DFT results

## C3 Ga3 Nb4 Ti2 [C2/c]
r²SCAN results
mean Bader atomic volume of titanium: 9.6 Å3
mean Bader atomic volume of niobium: 13.8 Å3
mean Bader atomic volume of gallium: 20.0 Å3
mean Bader atomic volume of carbon: 11.7 Å3

## Bi8 Cu3 La4 [P-4m2]
r2SCAN+rVV10 results
mean Bader atomic volume of lanthanum: 23.6 Å3
mean Bader atomic volume of copper: 16.2 Å3
mean Bader atomic volume of bismuth: 34.4 Å3

## In1 Mn2 Pt9 [P4/mmm]
r²SCAN results
mean Bader atomic volume of manganese: 9.6 Å3
mean Bader atomic volume of platinum: 16.9 Å3
mean Bader atomic volume of indium: 12.7 Å3

## Ga1 Ir2 Zr2 [Immm]
r²SCAN results
mean Bader atomic volume of zirconium: 13.9 Å3
mean Bader atomic volume of iridium: 23.8 Å3
mean Bader atomic volume of gallium: 14.7 Å3